DFT results

formula & space group & functional & result \\
\hline
Ag$_2$AsOF$_5$ & Imm2, orthorhombic & HSE & calculated energy band gap 3.28 eV \\
VPd$_6$Au & P4/mmm, tetragonal & r²SCAN & maximum spin moment within an atomic sphere 1.30 μB \\
K4AgPu3O12 & Im-3m & r²SCAN & formation energy -2.34 eV atom⁻¹ \\
NH4HPO3F & P-1 & r²SCAN+rVV10 & hull distance 0.0 meV per atom; cohesive energy E$_c$ 4.12 eV atom⁻¹; mass per unit volume 2.05 g/cm3 \\
Au$_2$Be & I4/mmm, tetragonal & r²SCAN & average atomic basin volume of gold from Bader analysis 20.3 Å³; average atomic basin volume of beryllium from Bader analysis 2.4 Å³ \\
MoFe$_6$Al$_5$ & Cmmm, orthorhombic & r²SCAN & molybdenum electric field gradient (V$_{zz}$) -0.70 ×10²¹ V/m²; molybdenum electric field gradient (EFG) asymmetry parameter 0.34; magnitude of e²qQ/h at the Mo site 0.371 MHz; highest zero-field quadrupole resonance frequency of the Mo nuclei 0.109 MHz \\
Rb$_2$InNpBr$_6$ & P2$_1$/c, monoclinic & r²SCAN+rVV10 & hull distance 52 meV per atom; cohesive energy E$_c$ 3.52 eV atom⁻¹; mass per unit volume 4.45 g/cm3; formation energy E$_f$ calculated with spin–orbit coupling (SOC) -1.686 eV atom⁻¹ \\
Ba$_2$MgAg$_3$Sb$_4$ & P$\bar{4}$m2, tetragonal & r²SCAN+rVV10 & DOS at E$_F$ 0.10 per eV per atom \\
SrPdAu$_2$Ge & Imm2, orthorhombic & r²SCAN & calculated energy band gap 0.00 eV \\
La$_3$Ti$_2$TaO$_{11}$ & Pmc2$_1$, orthorhombic & r²SCAN & formation energy -3.59 eV atom⁻¹ \\
Mg2P2Se6 & C2/m & r²SCAN+rVV10 & stiffness coefficient c$_{46}$ -1.3 GPa \\
Y$_2$Co$_2$SnSiC & Cm, monoclinic & r²SCAN & stiffness coefficient c$_{11}$ 211 GPa; stiffness coefficient c$_{12}$ 54.4 GPa; stiffness coefficient c$_{13}$ 55.8 GPa; stiffness coefficient c$_{22}$ 202 GPa; stiffness coefficient c$_{23}$ 98.1 GPa; stiffness coefficient c$_{33}$ 174 GPa \\